At the r2SCAN level, SmCuS2(102) (P21/c) (Cu-terminated, with Sm beneath) shows a surface energy per unit area of 0.52 J/m².